Calculated properties

| formula | space group | system | functional | remark | result |
|---|---|---|---|---|---|
| Sn_5/C54-TiSi2(001) (bare) | - | lowest-energy structure found, unreacted with the surface | r²SCAN+rVV10 | this method missed its lab check; rests on an intact structure that is metastable against reacting with the surface; the thin slab distorts; the surface is metastable, as it has a lower form | binding energy per atom against isolated adatoms (positive if bound) -0.13 eV; energy to detach one atom as an isolated adatom -0.12 eV; binding energy per atom against free atoms (positive if bound) 3.98 eV; energy to split into adsorbed clusters of 3 and 2 atoms -0.06 eV |
| reaction Al(N(CH3)2)(acac)* → Al(acac)* + N(CH3)2* on Al-terminated Ni2Al3(10-11) | - | acac: acetylacetonate | r²SCAN+rVV10//rev-vdW-DF2 | this method puts whole depositions too far uphill | reaction energy (each species adsorbed separately) 0.34 eV |
| AlMo3 | No. 223 | Ta on the Al site | RPBE on r²SCAN geometries | not checked against measurements | solution energy (against bulk Ta and bulk Al) 1.29 eV |
| *(CH3)3CNH2 → *(CH3)3CNH + *H on the Hf/N-terminated HfN(100) facet | - | - | rev-vdW-DF2 | the barrier may be too low, as DFT didn't follow the whole path | N-H distance in the transition state (breaking bond) 1.47 Å; magnitude of the transition state's imaginary frequency (rigid slab) 999 cm-1; net Bader charge on the adsorbate in the transition state -0.22 e; zero-point correction to the forward barrier -0.18 eV |
| Os (osmium) | No. 194 | vacancy-mediated Fe diffusion, occupying the Os lattice site, associated with a missing Os atom | PBEsol on r²SCAN geometries | - | magnetic moment of Fe (in the lowest state) 1.51 μB |
| polar orthorhombic (Pca21) HfO2 with Sn on 6.25% of the cation sites | - | (111) film at 0% biaxial strain, one quasi-random Hf30Sn2O64 cell, uniform polarization reversal with the polar and spacer layers swapping roles | r²SCAN+rVV10 | not checked against measurements | switching barrier 75.0 meV per formula unit; energy of the reversed state relative to the start, with the dopants left in place 0.0 meV per formula unit; spontaneous polarization (half the charge switched along c) 52.6 μC/cm²; spontaneous polarization (normal to the film) 30.6 μC/cm² |
| a Ga vacancy near the interface of pseudomorphic Al0.5Ga0.5N on GaN(0001) | - | 4.1 Å into the Al0.5Ga0.5N from interface 1, the Ga face, (0001), of GaN against Al0.5Ga0.5N, at a site bonded to 4 N | HSE06 hybrid DFT | one site in one model; a metastable level; a broken-symmetry spin state; this method missed its lab check | vertical level above valence band of GaN (charge +1 to 0) 1.04 eV; relaxation energy after the vertical transition (charge +1 to 0) 0.38 eV; vertical level above valence band of GaN (charge 0 to +1) 0.29 eV; relaxation energy after the vertical transition (charge 0 to +1) 0.37 eV; mass-weighted displacement ΔQ between the charge states (+1/0) 1.3 amu^½ Å |
| (111) surface of platinum with 25% of its fcc hollows occupied by oxygen in a 2×2 superstructure | - | C atom (in C9H9O3Ru; bonded to O and Ru) of the adsorbed product of the step Ru(dmbd)(CO)3 → C9H9O3Ru* + H* (Ru(dmbd)(CO)3 dissociates at a C-H bond of one of the diene's methyls; dmbd = 2,3-dimethylbutadiene), at a coverage of 0.94/nm² | r²SCAN ΔSCF on r²SCAN+rVV10 geometries | not checked against measurements; the program warned about the relaxation's electronic state; the product may have lower forms | core-level C 1s binding-energy shift (relative to C bonded to O and Ru in gaseous Ru(dmbd)(CO)3, after adding the adsorbate-free surface's work function) -0.80 eV; initial-state part of the C 1s shift (relative to C bonded to O and Ru in gaseous Ru(dmbd)(CO)3, after adding the adsorbate-free surface's work function) 1.49 eV; final-state (screening) part of the C 1s shift (relative to C bonded to O and Ru in gaseous Ru(dmbd)(CO)3, after adding the adsorbate-free surface's work function) -2.29 eV |
| amorphous In-Zn oxide (In:Zn = 1:5) | - | O atom (bonded to 1 In and 3 Zn at 1.91 to 2.22 Å) (the lower in coupling of 2 such), defect-free, quenched sample 4 | r2SCAN meta-GGA | such values missed their lab check; a learned potential made the glass | quadrupole coupling C_Q of ¹⁷O 2.41 MHz; field-gradient asymmetry η 0.70 |
| ScF3(100) at its fivefold site | - | ligand transfer F* + SiBr4 → Br* + SiFBr3, which hands Br to a top Sc atom (originally bonded to 5 F), 1.62 nm² cell | rev-vdW-DF2//r²SCAN+rVV10 | r2SCAN+rVV10 missed its lab check on barriers; a more strongly bound state lies off this path | overall barrier (largest rise from any state to a later one, desorption included) 0.26 eV |
| an interstitial O2 molecule in amorphous Ga-Zn oxide (Ga:Zn = 5:1) | - | charge -2, as a peroxide ion, with O bonded to Ga at 1.96 Å, Ga at 2.00 Å, and O bonded to Ga at 1.94 Å | r2SCAN meta-GGA | a learned potential made the glass | O-O bond length 1.475 Å; highest harmonic wavenumber of the defect's atoms, with the host held 875 cm-1; mean Bader charge of that O -0.71 e |
| amorphous In-Zn oxide (In:Zn = 5:1) | - | O atom (bonded to 3 In; 3.27 Å from the defect) at an O vacancy holding two H (charge +2; as one H on metal and a hydroxyl; the missing O was bonded to 3 In; nearest metals In at 1.9 Å, In at 2.2 Å, In at 2.7 Å, In at 3.1 Å and In at 3.3 Å) | HSE06 on r²SCAN geometries | such values missed their lab check; a learned potential made the glass | quadrupole coupling C_Q of ¹⁷O 6.02 MHz |
| cubic diamond (carbon) | - | Pd on a lattice site, total spin moment of 3 μB in the -1 charge state and 2 μB in the -2 charge state | HSE06 hybrid DFT | - | transition level above valence band (-1/-2) 5.12 eV; transition level below conduction band (-1/-2) 0.17 eV |
| an O vacancy with added H near the interface of amorphous Al2O3 on amorphous SiO2 | - | 1.2 Å into the amorphous Al2O3 from interface 2 | r2SCAN meta-GGA | one site in one model; a lower structure may be missing; not checked against measurements | passivation reaction energy (negative if exothermic) exchanging atoms with H2 molecules (Fermi level at mid-gap of amorphous Al2O3) -0.64 eV |
| a-WO3 | - | reaction W-O + NH3 → W-NH2 + H-O of one molecule with one W-O bond, at one 1.7 Å bond picked as typical, with the attacked W bonded to 5 O, and the leaving O to 1 W, before the molecule comes | r²SCAN+rVV10 | a learned potential made the glass; its cells are open ones, with large voids | Bader charge of the attacked W 3.02 e; Bader charge of the leaving O -0.82 e |
| Mo in place of one Si atom 2.3 Å below the Mo/Si-terminated tetragonal MoSi2(110) surface | - | - | r²SCAN+rVV10 on rescaled rev-vdW-DF2 geometries | the same calculation in rev-vdW-DF2 missed its lab check on pure metals | substitution energy (Mo taken from solid Mo, Si returned to solid Si) 2.49 eV; segregation energy (from the like site 4.5 Å deep, negative if this site is favored) -0.82 eV |
| P42/nmc-phase Hf0.5Zr0.5O2 with 3.12% Sr cation substitution, charge-compensated by vacancies on 1.56% of O sites, plus uncompensated vacancies on another 3.12% of O sites | - | fully relaxed, single Zr16Hf15SrO61 SQS | HSE06 hybrid DFT | not checked against measurements; the tetragonal cell is distorted, and is tetragonal only on average | shortest edge of the pseudocubic cell 5.090 Å; middle edge of the pseudocubic cell 5.097 Å; longest edge of the pseudocubic cell 5.165 Å |
| gaseous hexachlorodisilane (Si2Cl6) | - | Si atom (bonded to 3 Cl and Si; one of 2 alike), isolated molecule | all-electron r²SCAN ΔSCF on r²SCAN+rVV10 geometries | - | core-level Si 2p3/2 binding-energy shift (relative to Si bonded to 4 H in gaseous SiH4) 1.94 eV |
| reaction N2H4* → 2 NH2* on Ru(0001) precovered with 2.9 tmm per nm² | - | 1.02 nm² cell, tmm: trimethylenemethane | RPBE//rev-vdW-DF2 | any barrier to entering the layer is left out | energy of the transition state relative to the gas-phase reactant 1.20 eV |
| gas-phase dissociative electron attachment e⁻ + Si(tBu)Cl3 → Si(tBu)Cl2⁻ + Cl | - | - | CCSD(T)//ωB97X-D3(BJ) | not checked against measurements | thermochemical threshold energy at 0 K 2.51 eV |
| amorphous mixed oxide of indium, gallium and zinc in the atomic proportions 1:3:2 | - | Ga atom (bonded to 5 O at 1.83 to 2.21 Å), undefected host, quenched structure no. 6 | r2SCAN meta-GGA | such values missed their lab check; a learned potential made the glass | quadrupole coupling C_Q of ⁷¹Ga 11.4 MHz; field-gradient asymmetry η 0.18 |
| amorphous In-Zn oxide (In:Zn = 1:1) | - | In atom (bonded to 6 O; 2.93 Å from the defect) at interstitial H (charge -1; as H on metal; nearest metals Zn at 1.6 Å, Zn at 1.6 Å, In at 2.9 Å, In at 2.9 Å and In at 3.2 Å) | r2SCAN meta-GGA | such values missed their lab check, which had only other elements; a learned potential made the glass; usually not the lowest form at this charge; includes a lasting rearrangement of the glass; the sign means little, as η is near 1 | quadrupole coupling C_Q of ¹¹⁵In 197 MHz; field-gradient asymmetry η 0.98 |
| reaction MoCp(CO)2* → Mo(CO)2* + (Cp)* on Mo(110) precovered with 11.4 O per nm² | - | slab cell with a surface area of 1.75 nm² | r²SCAN+rVV10//rev-vdW-DF2 | the same calculation in rev-vdW-DF2 missed its lab check on clean surfaces' barriers; the layer has a lower arrangement that the search missed; the barrier may be far too high, as the path may not begin at the reactant's lowest pose; the surface itself rearranges; the layer rearranges into a higher form than its reference, and a lower one may exist; the saddle is mainly another motion than the bond's breaking | activation barrier from the adsorbed reactant 3.40 eV |
| gaseous Ga(NCO)2 | - | name: bis(isocyanato)gallium | binary-encounter-Bethe (BEB) theory on G0W0 levels//ωB97X-D3(BJ) | this method missed its lab check | peak total electron-impact ionization cross section 12.1 Å² |